First-principles data

Within HSE06, InGa2PSb2 in I-4m2 is found to have a heat of formation of -0.23 eV atom⁻¹.

beta-SrCN2 in R-3m (at 6 GPa) was studied in PBEsol, where its effective mass of electrons equals 0.57 m_e.